{"compound": "h-BN", "space_group": "P63/mmc", "system": "O on N's site next to Si on B's site, at the measured lattice, charge 0, atom: B with 2 N at 1.42 to 1.44 Å and 1 O at 1.44 Å, 1.4 Å from the defect", "method": "HSE06 ΔSCF on r²SCAN geometries", "remark": "such values missed their lab check, which had only other elements", "ΔEB(B 1s) relative to the perfect crystal [eV]": 1.41}
{"compound": "adsorbate-free Al(111)", "system": "B atom (in B2H5; bonded to 4 H and B) of the adsorbed product of the step B2H6 → H* + B2H5* (B2H6 dissociates at its B-H bond), adsorbate coverage of 0.91 per nm²", "method": "PBEsol ΔSCF on r²SCAN+rVV10 geometries", "remark": "not checked against measurements; the product may have lower forms", "work-function-corrected B 1s BE shift (adsorbate-free surface Φ added) relative to B bonded to 4 H and B in gas-phase B2H6 [eV]": -3.30}